Sr3IrO6 [P21/c], (11-1) surface by r2SCAN+rVV10 → surface energy 1.3 J/m²
orthorhombic Mo₃Sc₂O₁₂, point defect Znᵢ by r2SCAN, against HSE06's band edges → defect's deepest level, from the nearer band edge 1.33 eV